Computed values

wurtzite zinc monoxide in P6₃mc, hexagonal, Si_Zn–V_Zn, charge +2, spin 1, about Cs symmetry, nucleus: Zn with 4 O at 1.93 to 2.01 Å, 2.01 Å from the atom with the most spin, mean of 2 alike by hybrid DFT (HSE06) (remark: the isotropic part lacks core polarization) => isotropic hyperfine coupling constant of ⁶⁷Zn -8.77 MHz, b(⁶⁷Zn) (hyperfine convention A∥ = a + 2b) 1.06 MHz